Simulation summary

[HSE06 hybrid DFT] VGeO4 in Cmmm (remark: doubtful: it includes the strain energy of another functional's geometry): total-energy difference E − E(ordered I41md) = 48.10 meV/atom
[r2SCAN meta-GGA] TiVO4 in Pmmm (remark: doubtful: it includes the strain energy of another functional's geometry): total-energy difference E − E(ordered I41md) = 4.883 meV/atom
[AM05] SnZrO4 in P-421m (remark: doubtful: it includes the strain energy of another functional's geometry): total-energy difference E − E(ordered I41md) = 1.360 meV/atom
[MACE-MPA-0 (machine-learned potential)] AlIrO4 in Cmmm: total-energy difference E − E(ordered I41md) = 31.81 meV/atom
[BEEF-vdW] GeSnC in F222 (remark: doubtful: it includes the strain energy of another functional's geometry): total-energy difference E − E(ordered I41md) = 12.12 meV/atom
[GGA-PBEsol] WSiO4 in Pmmm, Pmm2 order with 50% unlike pairs (remark: doubtful: a label or description may not fit the structure that was computed): total-energy difference E − E(ordered I41md) = -18.20 meV/atom
[MS-B86bl] Hf4CO in Pmmm (remark: doubtful: it includes the strain energy of another functional's geometry): total-energy difference E − E(ordered I41md) = 11.48 meV/atom
[SevenNet-l3i5 (machine-learned potential)] IrTiO4 in Cmmm: total-energy difference E − E(ordered I41md) = -2.741 meV/atom